1. Ti8Pb in I4/mmm: PET-MAD-S 1.6 (machine-learned potential) shear modulus (Hill average) 44.47 GPa, Young's modulus (Hill average) 115.7 GPa, elastic constant C11 173.1 GPa, elastic constant C12 48.52 GPa, elastic constant C13 80.93 GPa, elastic constant C33 111.5 GPa
2. In2Cu9Ge in P4/mmm, no. 123, +2% biaxial (110) strain at constant perpendicular cell length: r²SCAN calculated band gap 0.00 eV
3. MoNbB2 in Amm2, no. 38: mBEEF volume 10.7 Å³/atom
4. AgEuTeF in P4/nmm, no. 129, uniaxially strained by +3% along [110]: PBEsol+SOC largest spin moment on one atom 6.608 μB, largest orbital moment on one atom, in size 0.091 μB
5. Al2CoSeO8 in Cmmm, no. 65: HSEsol calculated band gap 1.71 eV
6. Ba3Sr2CaPd3Ag3 in C2, +2% biaxial strain in the (100) plane: TM density of states within about 0.4 eV of the Fermi level 0.535 states/eV per atom
7. Al3Co4W in I4/mmm, no. 139: PBEsol+DMFT largest lasting moment of a d shell in the paramagnet 0.386 μB, largest instantaneous moment of a d shell 1.405 μB, mass enhancement of the quasiparticles 1.688
8. SnFeRuZr in P4_2/mmc, no. 131: GGA-PBEsol density of states within about 0.4 eV of the Fermi level 0.387 states/eV per atom, energy relative to the F-43m order 4.935 meV/atom
9. HgCdSSe in P222_1, no. 17: GGA-PBEsol calculated band gap 0.00 eV
10. AuBa in Pnma, no. 62: HSE density of states within about 0.2 eV of the Fermi level 0.451 states/eV per atom
11. AgCuS6 in C2/m: r2SCAN+rVV10 density of states within about 0.2 eV of the Fermi level 0.333 states/eV per atom
12. Ga5In2PSb6 in R3m, no. 160: PET-OMAD-S (machine-learned potential) shear modulus (Hill average) 22.99 GPa, Young's modulus (Hill average) 59.37 GPa, elastic constant C11 78.94 GPa, elastic constant C12 30.35 GPa, elastic constant C13 28.59 GPa, elastic constant C33 95.22 GPa
13. KBiSSe in Cm: r2SCAN-L (remark: doubtful: it includes the strain energy of another functional's geometry) energy relative to the R3m order with 33% unlike pairs 4.448 meV/atom
14. In4AgNi2 in R-3m, no. 166: PBEsol+DMFT largest lasting moment of a d shell in the paramagnet 0.052 μB, largest instantaneous moment of a d shell 0.944 μB, mass enhancement of the quasiparticles 1.135
15. PtLa4PS2 in P2/m, no. 10: r²SCAN volume 26.9 Å³/atom
16. HfZn3AlGa2 in P1: GGA-PBEsol calculated band gap 0.00 eV
17. Al2ScLaO6 in P4/mmm, no. 123, strained +1.5% in shear between [100] and [001]: GGA-PBEsol mean electron mass 0.70 m_e
18. Cr3Ta4C7 in R3, no. 146, up-up-down spin configuration: r²SCAN calculated band gap 0.00 eV
19. Lu2Pt2O7 in Fd-3m, -2.4% biaxial strain in the (111) plane: r²SCAN mean electron mass 1.15 m_e
20. GaIn3N4 in R-3m, no. 166, P = 7.5 GPa: GGA-PBEsol volume 11.4 Å³/atom
21. CuGdO2 in R-3m, no. 166: HSE mean electron mass 0.62 m_e
22. Al2PtW4Nb in Pm, no. 6: HSE energy of formation -0.09 eV/atom
23. HfNbS4 in P-3m1: HISS density of states within about 0.4 eV of the Fermi level 0.276 states/eV per atom
24. MnAg3Se4 in I-42m, spins alternating (001) planes: GGA-PBEsol lattice constant a 5.919 Å, lattice constant c 10.85 Å, density 6.070 g/cm³, mean distance to the nearest neighbour 2.383 Å